Within r²SCAN, an O atom (bonded to 2 In and 2 Zn at 1.93 to 2.24 Å) in amorphous indium zinc oxide with an atomic In:Zn ratio of 2:1 (defect-free, melt-quenched sample 6) (remark: such values missed their lab check; a learned potential made the glass) is found to have a quadrupole coupling C_Q of ¹⁷O of 3.80 MHz and a field-gradient asymmetry η of 0.84.
Within HSE06 on r²SCAN geometries, an O atom (bonded to 2 Ga and 1 Zn; 3.65 Å from the defect) at an O vacancy (charge 0; the missing O was bonded to 3 Ga; nearest metals Ga at 1.2 Å, Ga at 1.7 Å, Ga at 2.6 Å, Ga at 3.1 Å and Ga at 3.1 Å) in amorphous gallium zinc oxide with an atomic Ga:Zn ratio of 5:1 (remark: such values missed their lab check; a learned potential made the glass; includes a lasting rearrangement of the glass) is found to have a quadrupole coupling C_Q of ¹⁷O of 5.58 MHz.
An O atom (bonded to 3 In; 3.86 Å from the defect) at interstitial H (charge -1; as a hydroxyl; nearest metals Ga at 2.5 Å, In at 2.7 Å, In at 2.9 Å, In at 2.9 Å and In at 2.9 Å) in amorphous In-Ga-Zn oxide (In:Ga:Zn = 10:1:1) was studied in HSE06 on r²SCAN geometries (remark: such values missed their lab check; a learned potential made the glass; metals trap two of the electrons, and in HSE06 such forms are almost never as stable as charge +1; the sign means little, as η is near 1), where its quadrupole coupling C_Q of ¹⁷O equals 3.09 MHz.
An O atom (bonded to 1 In, 1 Ga and 1 Zn; 2.68 Å from the defect) at an O vacancy (charge +2; the missing O was bonded to 1 In, 1 Ga and 1 Zn; nearest metals In at 2.1 Å, Zn at 2.3 Å, Ga at 2.6 Å, Ga at 3.7 Å and Ga at 3.9 Å) in amorphous In-Ga-Zn oxide (In:Ga:Zn = 1:2:1) was studied in HSE06 on r²SCAN geometries (remark: such values missed their lab check; a learned potential made the glass), where its quadrupole coupling C_Q of ¹⁷O equals 5.50 MHz.
Within HSE06 on r²SCAN geometries, an O atom (bonded to 1 In and 2 Zn; 3.27 Å from the defect) at an O vacancy holding one H (charge +1; as H on metal; the missing O was bonded to 1 In and 2 Zn; nearest metals Zn at 1.8 Å, Zn at 1.9 Å, In at 2.4 Å, In at 3.4 Å and Zn at 3.5 Å) in amorphous indium zinc oxide with an atomic In:Zn ratio of 1:1 (remark: such values missed their lab check; a learned potential made the glass) is found to have a quadrupole coupling C_Q of ¹⁷O of 4.61 MHz.
An O atom (bonded to 2 In and 1 Ga; 2.92 Å from the defect) at interstitial H (charge +1; as a hydroxyl; nearest metals In at 2.6 Å, In at 2.7 Å, In at 2.7 Å, Ga at 2.8 Å and In at 3.0 Å) in non-crystalline In–Ga–Zn oxide with [In]:[Ga]:[Zn] = 3:2:1 was studied in r²SCAN (remark: such values missed their lab check; a learned potential made the glass), where its quadrupole coupling C_Q of ¹⁷O equals 5.30 MHz and its field-gradient asymmetry η equals 0.62.
Within r²SCAN, an O atom (bonded to 2 Ga and 2 Zn; 3.57 Å from the defect) at an O vacancy holding one H (charge +1; as H on metal; the missing O was bonded to 2 Ga and 2 Zn; nearest metals Ga at 2.2 Å, Zn at 2.4 Å, Ga at 2.4 Å, Zn at 2.6 Å and Ga at 3.5 Å) in amorphous Ga-Zn oxide (Ga:Zn = 2:1) (remark: such values missed their lab check; a learned potential made the glass) is found to have a quadrupole coupling C_Q of ¹⁷O of -2.90 MHz and a field-gradient asymmetry η of 0.43.
An O atom (bonded to 1 Ga and 3 Zn; 3.60 Å from the defect) at interstitial H (charge -1; as a hydroxyl; nearest metals Zn at 2.2 Å, Ga at 2.5 Å, Zn at 2.5 Å, Zn at 2.7 Å and Ga at 3.0 Å) in amorphous gallium zinc oxide with an atomic Ga:Zn ratio of 1:1 was studied in LAK on r²SCAN geometries (remark: such values missed their lab check; a learned potential made the glass; metals trap two of the electrons), where its quadrupole coupling C_Q of ¹⁷O equals 4.02 MHz.
An O atom (bonded to 2 In and 1 Ga; 2.47 Å from the defect) at an O vacancy holding two H (charge 0; as two H on metals; the missing O was bonded to 3 In and 1 Zn; nearest metals In at 2.0 Å, Zn at 2.3 Å, In at 2.5 Å, In at 2.5 Å and Zn at 2.6 Å) in non-crystalline In–Ga–Zn oxide with [In]:[Ga]:[Zn] = 2:1:3 was studied in HSE06 on r²SCAN geometries (remark: such values missed their lab check; a learned potential made the glass), where its quadrupole coupling C_Q of ¹⁷O equals 4.86 MHz.
An O atom (bonded to 1 In and 2 Ga at 1.91 to 2.11 Å) in amorphous indium gallium oxide with an atomic In:Ga ratio of 1:2 (defect-free, melt-quenched sample 7) was studied in HSE06 on r²SCAN geometries (remark: such values missed their lab check; a learned potential made the glass), where its quadrupole coupling C_Q of ¹⁷O equals 4.65 MHz.
Within r²SCAN, an O atom (bonded to 2 Ga and 2 Zn at 1.90 to 2.15 Å) in amorphous In-Ga-Zn oxide (In:Ga:Zn = 2:3:1) (defect-free, quenched sample 8) (remark: such values missed their lab check; a learned potential made the glass; the sign means little, as η is near 1) is found to have a quadrupole coupling C_Q of ¹⁷O of -2.49 MHz and a field-gradient asymmetry η of 1.
An O atom (bonded to 2 In and 2 Zn; 3.90 Å from the defect) (the higher in coupling of 2 such) at an O vacancy with one H 4.1 Å away (charge -1; as H on metal; the missing O was bonded to 1 In and 3 Zn; the metals nearest to the vacant site are In at 1.4 Å, Zn at 1.8 Å, Zn at 2.1 Å, Zn at 2.7 Å and Zn at 3.3 Å) in amorphous indium zinc oxide with an atomic In:Zn ratio of 1:3 was studied in LAK on r²SCAN geometries (remark: such values missed their lab check; a learned potential made the glass; it may ionize in a larger cell; metals trap two of the electrons, and in HSE06 such forms are almost never as stable as charge +1), where its quadrupole coupling C_Q of ¹⁷O equals 1.88 MHz.
An O atom (bonded to 3 In and 1 Ga; 3.49 Å from the defect) at an O vacancy with one H 3.0 Å away (charge -1; as H on metal; the missing O was bonded to 1 In, 1 Ga and 1 Zn; the metals nearest to the vacant site are Zn at 1.6 Å, In at 2.0 Å, Ga at 2.5 Å, Zn at 3.1 Å and Zn at 3.5 Å) in amorphous InGaZnO4 quenched at 270 K/ps was studied in r²SCAN (remark: such values missed their lab check; a learned potential made the glass; it may ionize in a larger cell; metals trap two of the electrons, and in HSE06 such forms are almost never as stable as charge +1; includes a lasting rearrangement of the glass), where its quadrupole coupling C_Q of ¹⁷O equals 3.37 MHz and its field-gradient asymmetry η equals 0.44.
An O atom (bonded to 1 In and 2 Ga; 2.70 Å from the defect) at interstitial H (charge -1; as H on metal; nearest metals In at 1.8 Å, Ga at 2.9 Å, Ga at 3.0 Å, Ga at 3.2 Å and Ga at 3.3 Å) in amorphous indium gallium oxide with an atomic In:Ga ratio of 1:1 was studied in HSE06 on r²SCAN geometries (remark: such values missed their lab check; a learned potential made the glass; usually not the lowest form at this charge), where its quadrupole coupling C_Q of ¹⁷O equals 5.29 MHz.
An O atom (bonded to 4 In; 3.58 Å from the defect) at an O vacancy (charge +2; the missing O was bonded to 3 In; nearest metals In at 1.9 Å, In at 2.0 Å, In at 2.2 Å, In at 3.7 Å and In at 3.9 Å) in amorphous indium zinc oxide with an atomic In:Zn ratio of 5:1 was studied in r²SCAN (remark: such values missed their lab check; a learned potential made the glass), where its quadrupole coupling C_Q of ¹⁷O equals -2.23 MHz and its field-gradient asymmetry η equals 0.75.
An O atom (bonded to 1 In and 2 Ga; 2.91 Å from the defect) at an O vacancy (charge +2; the missing O was bonded to 3 In and 1 Ga; nearest metals In at 2.1 Å, Ga at 2.4 Å, In at 2.5 Å, In at 2.7 Å and Ga at 3.3 Å) in amorphous In-Ga oxide (In:Ga = 3:1) was studied in LAK on r²SCAN geometries (remark: such values missed their lab check; a learned potential made the glass; the sign means little, as η is near 1), where its quadrupole coupling C_Q of ¹⁷O equals 4.31 MHz.